Within DFT (PBEsol), CdNa$_{2}$Se$_{2}$SiTe$_{2}$ (space group C2) (on the lattice of Ag2CdSiSe2Te2) is found to have a lowest optical-branch frequency at the BZ center (negative for an imaginary mode) of 21.47 cm-1.